Calculated properties

r2SCAN gives an additional Ar atom in a-Ti37Al27C36 (in one cell, at the most stable site, with nearby atoms Al 2.62, Ti 2.66, Ti 2.72, Ti 2.80, C 2.81, C 2.97, C 2.97 Å away) (remark: a most stable site has a host atom moved to another place, and a lower one may have been missed; a learned potential made the glass) an AIM charge of Ar of -0.19 e, an est. partial vol. of Ar of 18.2 Å^3 and a displacement of the most displaced host atom (Ti) of 4.55 Å.

r2SCAN+rVV10 predicts that the reaction B-N + CH3OH → B-OCH3 + H-N of one molecule with one B-N bond in amorphous SiBCN with 8% H (modelled as Si28B24N54C8H10) (at one 1.45 Å bond picked for a low transition state, with the attacked B bonded to 3 N, and the leaving N to 1 H and 2 B at angles of 104° and 118° to the bond, at the transition state) (remark: the glass is a bond-switching model; the attacked bond doesn't fully break) has a net atomic charge on the attacked B (Bader) of 2.30 e, a net Bader charge on the departing N of -1.95 e, a Bader charge on the O atom of the molecule of -1.29 e and a Bader charge of the transferred hydrogen of 0.59 e.